crystal	system	theory	remark	net Al growth per cycle (300 °C) [atoms/nm²]	net Sc growth per cycle (300 °C) [atoms/nm²]
thermal ALD of Al3Sc on Al/Sc-terminated Al3Sc(111) from Sc(N(CH3)2)3, then Al(CH3CH(CH2)CH3)3	doses: 10 Pa for 2 s then 100 Pa for 10 s, with 5 s purges	a mean-field microkinetic model on RPBE//rev-vdW-DF2 (worse than guessing on published processes)	this model missed its lab check; growth from the precursor alone may be false; the model has no sink for the precursor's carbon, so any that stays limits growth; saturation is unsure, as dense layers rebuild the surface; no growth of Al3Sc; that may be false, as this functional puts deposition too far uphill; the precursor alone deposits more if its residues can form a compound; not yet steady	0.00	0.023